DFT results

amorphous ZrO2 on amorphous Al2O3, O atom (bonded to 4 Zr at 2.11 to 2.36 Å; 2.2 Å from the defect's centre; 5.9 Å into the amorphous ZrO2 from the interface) at an O vacancy (charge +1; spin moment 1 μB; 5.6 Å into the amorphous ZrO2 from the interface) in a stack by r²SCAN ΔSCF on HSE06 geometries (remark: atoms' shifts narrowly missed their lab check; one small model of the interface; the mean of any spin-split line; includes a wider rearrangement of the stack) → O 1s XPS peak shift toward higher binding energy from the average position inside the amorphous ZrO2 before the defect is introduced 0.54 eV
vapor-phase H2S addition to WOCl4 producing W(OH)(SH)Cl4 by PBE0-D3(BJ)//ωB97X-D3(BJ) (remark: not checked against measurements) → activation enthalpy at 298 K relative to the separated reactants on the singlet surface 90.8 kJ mol⁻¹
Al2O3(0001) (α phase, clean surface), surface Al atom (bonded to 6 O; 0.7 Å below the adsorbate-free surface's top heavy atom) beside reacted SiMe2Cl2 (split into C2H6ClSi (on O) and Cl (on Al)), coverage 0.73 × 10¹⁴ cm⁻² by r²SCAN+rVV10 (remark: other products may be lower) → minimum Al–O bond length 1.73 angstrom, longest Al-O bond distance 2.14 angstrom
monoclinic zirconium oxide (space group P21/c, monoclinic), defect pair of a Ca-for-Zr substitution and a Ta-for-Zr substitution, charge -2, spin 1/2, about C1 symmetry, nucleus: Ca with 7 O at 2.22 to 2.43 Å, part of the defect, 3.31 Å from the atom with the most spin by DD-PBE0 on HSE06 geometries → calcium-43 NQCC -1.60 MHz, spin density integrated over the atom's Voronoi cell 0.001 electrons
boron nitride (BN) (space group F-43m, cubic), defect pair of a Be-for-B substitution and a vacant N site, charge +1, spin 1/2, about C3v symmetry, nucleus: B with 4 N at 1.55 to 1.57 Å, 2.57 Å from the atom with the most spin, mean of 3 alike, the lower in isotropic coupling's size of 2 such by DD-PBE0 on HSE06 geometries (remark: the sign means little, as η is near 1) → ¹¹B nuclear quadrupole coupling eQV_zz/h 0.33 MHz
clean (110) surface of molybdenum, C atom (in C5H5; bonded to H and 2 C, and to 2 Mo of the surface; one of 4 alike) of the adsorbed product of the step CoCp2 → Co(C5H5)* + C5H5*, coverage 0.89 × 10¹⁴ cm⁻² by r²SCAN ΔSCF on r²SCAN+rVV10 geometries (remark: its lab check passed, but had no case like this; the product may have lower forms) → E_B(C 1s) (E_F = 0, calibrated to one experimental line) 284.27 eV
Si3N4/Al0.25Ga0.75N (polar faces), N atom (bonded to 2 Si at 1.68 to 1.71 Å and 1 Ga at 1.91 Å; 2.7 Å from the defect's centre; 1.1 Å into the amorphous Si3N4 from the interface at the metal face (0001) of Al0.25Ga0.75N) at an N dangling bond (backed by two Si and one Al) (charge -1; 1.1 Å into the amorphous Si3N4 from the interface at the metal face (0001) of Al0.25Ga0.75N) in a stack by PBEsol ΔSCF on HSE06 geometries (remark: atoms' shifts narrowly missed their lab check; one small model of the interface) → N 1s core-level shift (CLS) referenced to the same atom in the defect-free cell -0.71 eV, initial-state part of the defect-induced N 1s BE shift (same atom, with vs. without the defect) -0.70 eV, final-state relaxation contribution to the N 1s BE shift vs. the same atom with no defect -0.01 eV
Al(CH3)2Cl_ad on the CoAl(110) facet terminated by both Al and Co and already bearing CH3 at a surface density of 6.6 nm⁻², slab cell with a surface area of 0.91 nm² by r²SCAN+rVV10//rev-vdW-DF2 (remark: the same calculation in rev-vdW-DF2 missed its lab check on clean surfaces; the layer rearranges into a higher form than its reference, and a lower one may exist; an adsorbed state may be short-lived; it may split as it lands; the slab's lower magnetic state isn't used) → change in adsorption energy relative to the clean surface (positive = weaker binding) 0.87 eV